crystal  symmetry  case  method  remark  surface energy γ [J m⁻²]
Sc5Ag4Al  #123  (110) surface plane, 9.6 Å thick film  DFT-PBEsol  -  1.34
PdNiSn4  #14  (010) surface plane, 7.0 Å thick film  DFT-PBEsol  doubtful: the cells may differ in a second way, such as a distortion that only some of them made, so their differences needn't come from the stated change  0.69
TiRh2Al  #139  (100) surface plane, 4.1 Å thick film  mBEEF  doubtful: it includes the strain energy of another functional's geometry  2.24
Hf3IrAl3Si2  #189  (10-10) surface plane, 5.7 Å thick film  DFT-r2SCAN  -  1.63
Mg3Hf2TiN6  C2/m  (100) surface, 6.6 Å film  DFT-r2SCAN  -  1.25
Au2Sn3  #167  (10-11) surface plane, 8.8 Å thick film  PET-MAD-S 1.6 (machine-learned potential)  -  0.53
strontium pyroniobate  #12  (110) surface plane, 5.6 Å thick film  SevenNet-0 (machine-learned potential)  -  0.53
InGa2Sb3  #36  (110) surface plane, 13.0 Å thick film  vdW-DF-cx  doubtful: it includes the strain energy of another functional's geometry  0.51
Ca2LaTaO6  #12  (010) surface plane, 5.9 Å thick film  DFT-r2SCAN  -  0.97
Sc4Pd2Ag  #166  (0001) surface plane, 14.8 Å thick film  PET-OMat-S (machine-learned potential)  -  0.86
In2HfSiO7  #8  (010) surface plane, 13.2 Å thick film  mBEEF  doubtful: it includes the strain energy of another functional's geometry  1.07
Ti2TaNb8  #12  (001) surface plane, 12.3 Å thick film  BEEF-vdW  doubtful: it includes the strain energy of another functional's geometry  2.33
Co2Pd2Ni5  #12  (100) surface plane, 15.4 Å thick film  DFT-PBEsol  -  2.94
KHBr2  #140  (100) surface plane, 10.9 Å thick film  DFT-PBEsol  -  0.12
Na2LiRhH6  Fm-3m  (110) surface, 10.2 Å film  DFT-r2SCAN  -  0.61
Ti3Zn2Ga  #123  (110) surface plane, 7.9 Å thick film  r2SCAN+D3(BJ)+SOC  doubtful: it includes the strain energy of another functional's geometry  2.16